Compound; Case; Method; Remark; Activation barrier, largest rise from a minimum to a saddle [eV]; ΔE‡_rev, largest rise from a minimum to a saddle [eV]
α-cristobalite SiO2(101) with 4.9 single silanols per nm²; reaction O-H* + SiMe3(NMe2) + NH3 → O-SiMe3* + HNMe2 + NH3 (first ligand exchange), 1.63 nm² cell; ωB97M-V//r2SCAN+rVV10; "r2SCAN+rVV10 missed its lab check on barriers; the saddle covers only part of the step"; 0.77; 1.34